## KRuO3 (P4/mmm)
GGA-PBEsol results
volume: 11 Å3/atom